Simulation summary

LAK on r2SCAN geometries gives an O atom (neighbours Zn at 1.92 Å (which has 4 O), Zn at 1.99 Å (4 O), In at 2.03 Å (4 O), Zn at 2.32 Å (4 O); 3.57 Å from the defect) at an O vacancy holding one H (charge 0; as H on metal; the missing O was bonded to 2 In and 2 Zn; nearest metals In at 1.8 Å, In at 2.2 Å, Zn at 2.3 Å, Zn at 2.5 Å and Ga at 4.0 Å) in low-density non-crystalline InGaZnO₄ (mass density 5.24 g/cm³) (remark: not checked against measurements; a learned potential made the glass; this form is never the stable one in HSE06) a ¹⁷O Fermi contact term of -48.1 MHz, a principal ¹⁷O HFCC (smallest in magnitude) of -37.9 MHz, an intermediate-magnitude principal value of the ¹⁷O hyperfine tensor of -38.3 MHz and a largest-magnitude principal value of the ¹⁷O hyperfine tensor of -68.1 MHz.